First-principles data

compound & symmetry & system & functional & remark & result \\
\hline
CuF6NiTl2 & P4/mmm, No. 123 & Pb-on-Tl substitution, 1 in 6 & DFT (PBEsol) & not the ground state & density of states within about 0.4 eV of the Fermi level 0.224 states/eV per atom; spin polarisation near the Fermi level 24.06 %; net spin moment of the cell 4.216 μB; largest spin moment on one atom 1.630 μB \\
(100) Ca2InIr2 surface & P4/mbm, No. 127 & 13.7 Å film & r2SCAN meta-GGA & - & work function 2.93 eV \\
zircon-type scandium vanadate & I4_1/amd, No. 141 & Li-on-Sc substitution, 1 in 6 & r2SCAN+rVV10 & doubtful & net spin moment of the cell 0.499 μB; largest spin moment on one atom 0.195 μB \\
bismuth selenide & P2_1/m, No. 11 & neutral Bi vacancy (site 1 of 2), 40-atom cell, Se-rich & r2SCAN meta-GGA & doubtful & formation energy 1.50 eV \\
Ni4UZn & F-43m, No. 216 & Ga-on-Zn substitution, 1 in 4 & DFT (PBEsol) & - & density of states within about 0.4 eV of the Fermi level 1.470 states/eV per atom \\
AgCl6Na2Tl & R3, No. 146 & Cd-on-Tl substitution, 1 in 4 & AM05 & doubtful & net spin moment of the cell 0.002 μB; largest spin moment on one atom 0.000 μB \\
CuHgInTe3 & Cm, No. 8 & - & WC & doubtful: it includes the strain energy of another functional's geometry & formation energy -0.20 eV/atom \\
MgCd2Se3 & Cc & - & HSE06 hybrid DFT & - & hole mass (harmonic mean over directions) 0.369 m_e \\
ScSe3Si & R-3, No. 148 & free-standing 2D crystal, 4 layers & HSE12 & - & computed smallest direct gap 2.474 eV; hole mass (harmonic mean over directions) 3.234 m_e \\
(10-10) IrPt2 surface & P-3m1, No. 164 & 12.0 Å film & r2SCAN+SOC & - & surface energy 2.06 J/m2 \\
TaCl3Br & Immm & neutral Cl vacancy (1-fold site), 30-atom cell, from the pure elements & HSE06+D3(BJ) & doubtful: it includes the strain energy of another functional's geometry & formation energy 3.04 eV \\
C2NbTa & P-1, No. 2 & neutral Nb vacancy (site 1 of 2), 32-atom cell & HSE06 hybrid DFT & - & density of states within about 0.4 eV of the Fermi level 0.253 states/eV per atom \\
InNb2Pd9 & P4/mmm, No. 123 & Zn-on-Pd substitution (site 4 of 4), 1 in 18 & DFT (PBEsol) & - & substitution energy 0.86 eV \\
Mg2NiTe3 & P6_322, No. 182 & - & r2SCAN meta-GGA & not the ground state; doubtful: the cell and its end members may not have kept one structure & energy of mixing from MgTe and NiTe in the P63/mmc structure 184.1 meV/atom \\
MoW8 & I4/mmm, No. 139 & - & r2SCAN+SOC & - & density of states within about 0.2 eV of the Fermi level 0.386 states/eV per atom \\
(010) GeNSr2Zn surface & P2_1/m, No. 11 & 3.8 Å film & r2SCAN meta-GGA & - & mean distance to the nearest neighbour 2.229 Å; distance between the film's outermost nuclei 2.888 Å; shortest distance between two atoms 1.867 Å \\